| crystal | space group | method | remark | result |
|---|---|---|---|---|
| C7H17NaO10 | P21 | HSE06 | - | calculated band gap 6.53 eV |
| Pt8In2P | P4/mmm | r2SCAN | - | nearest neighbours (Pt–P) 2.44 Å; nearest neighbours (Pt–In) 2.81 Å; nearest neighbours (Pt–Pt) 2.81 Å |
| Al2InAu4La | R-3m | r2SCAN | - | unscreened plasma energy of free electrons 5.12 eV; least unscreened plasma energy over polarisations 2.92 eV; lowest plasmon 12.45 eV; sunlight absorbed by an opaque piece 34 %; daylight through a 10 nm film 15 %; width of hyperbolic range 0.00 eV |
| LiNaCs2Te2 | Ibam | HSE06 | - | calculated least direct gap 3.11 eV; calculated band gap with spin-orbit coupling 2.74 eV; calculated least direct gap with spin-orbit coupling 2.85 eV |
| BiY6P3S2 | C2/m | r2SCAN | - | nearest neighbours (Y–P) 2.74 Å; nearest neighbours (Y–S) 2.84 Å; nearest neighbours (Y–Bi) 3.00 Å |
| CaPd2Ga5 | Immm | r2SCAN | metallic, and in good metals electrons carry most of the heat | bulk over shear modulus 2.63; longitudinal sound speed 4.34 km/s; transverse sound speed 2.18 km/s; mean sound speed 2.45 km/s; Debye temperature 278 K; minimum lattice thermal conductivity 0.70 W/(m K) |
| SnZr3O4F6 | Fm-3m | r2SCAN | - | mean Bader charge (Zr) 2.78 e; mean Bader charge (Sn) 1.62 e; mean Bader charge (O) -1.31 e; mean Bader charge (F) -0.78 e |
| Mg2Rh5AgB2 | P4/mbm | r2SCAN | - | formation energy -0.44 eV per atom |